DFT results

PdSe (P63/mmc)
functional: r2SCAN
average Pd Bader charge: 0.23 e
average Se Bader charge: -0.23 e

Y3CoAl3Si2 (P-62m)
functional: r2SCAN
average Y Bader charge: 1.56 e
average Co Bader charge: -2.48 e
average Al Bader charge: 0.82 e
average Si Bader charge: -2.33 e